Calculated properties

PET-OMAD-S (machine-learned potential) gives hexagonal ZrNbB4 (zirconium niobium boride) (No. 191) a bulk modulus of 228 GPa. In the lab, unstrained GeO2 (rutile structure, P42/mnm) shows a bulk modulus of 257.6 GPa (298 K, adiabatic). MACE-MPA-0+D3(BJ) (machine-learned potential) predicts that tetragonal GeO2 (No. 136) (on the lattice of TiO2) has a bulk modulus of 127 GPa. DFT (PBE) gives rhombohedral LuGaO3 (lutetium gallium oxide) (No. 161) a bulk modulus of 139 GPa. PET-OMat-S (machine-learned potential) gives tetragonal TiInN2 (titanium indium nitride) (No. 123) a bulk modulus of 191 GPa. PET-OMat-S (machine-learned potential) predicts that rhombohedral Hf5SiN8 (No. 166) has a bulk modulus of 208 GPa. PW91 gives ScGaN2 (P4/mmm) (on the lattice of ScAlN2) a bulk modulus of 260 GPa. PET-MAD-S 1.6 (machine-learned potential) gives W2MoS9 (Cmmm) a bulk modulus of 78 GPa. Experimentally, SiO2 (P41212) has a bulk modulus of 16.4 GPa (α-cristobalite, 298 K, adiabatic, Voigt-Reuss-Hill average). DFT (PBE) gives alpha-cristobalite SiO2 (P41212) a bulk modulus of 15 GPa. DFT (PBE) predicts that tetragonal TlGa2P3 (thallium gallium phosphide) (No. 119) has a bulk modulus of 65 GPa. MACE-MPA-0 (machine-learned potential) gives rhombohedral ZnCdSn2O6 (zinc cadmium tin oxide) (No. 146) a bulk modulus of 129 GPa. rigid-ion Morse (force field) predicts that orthorhombic GeTiO4 (No. 65) (on the lattice of GeSiO4) has a bulk modulus of 416 GPa. DFT (PBE) predicts that SnSi4C5 (I-4m2) has a bulk modulus of 191 GPa. DFT (PBE) predicts that trigonal VSiC2 (No. 156) has a bulk modulus of 205 GPa. When Ge (Fd-3m) is measured, the bulk modulus is 77 GPa (298 K). DFT-LDA gives Ge a bulk modulus of 71 GPa. PBE+D3 predicts that LiCaGaAs2 (P3m1) has a bulk modulus of 50 GPa. PET-OMAD-S (machine-learned potential) gives cubic Ti4C3N (No. 221) (on the lattice of Hf4C3N) a bulk modulus of 112 GPa. DFT (PBE) predicts that rhombohedral Sn3Ge3N8 (No. 166) has a bulk modulus of 177 GPa. PET-OMat-S (machine-learned potential) gives rhombohedral KSbV2O8 (No. 148) a bulk modulus of 19 GPa. CHGNet 0.3.0+D3(BJ) (machine-learned potential) predicts that monoclinic HfZrMo2O8 (hafnium zirconium molybdenum oxide) (No. 10) has a bulk modulus of 239 GPa. WC gives hexagonal Mg2Lu intermetallic (No. 194) a bulk modulus of 39 GPa. DFT (PBEsol) gives rhombohedral CdZnSi2O6 (No. 146) a bulk modulus of 141 GPa. In the lab, TiO2 (rutile, P42/mnm) shows a bulk modulus of 216 GPa (298 K). DFT-LDA predicts that fluorite TiO2 (No. 225) has a bulk modulus of 289 GPa. PET-OMat-S (machine-learned potential) predicts that tetragonal TiTaCo6 intermetallic (No. 123) has a bulk modulus of 209 GPa. Experimentally, Ti (P63/mmc) has a bulk modulus of 110 GPa (polycrystal, 99.0% Ti, annealed bar). SevenNet-l3i5 (machine-learned potential) predicts that cubic Ti (No. 225) has a bulk modulus of 111 GPa.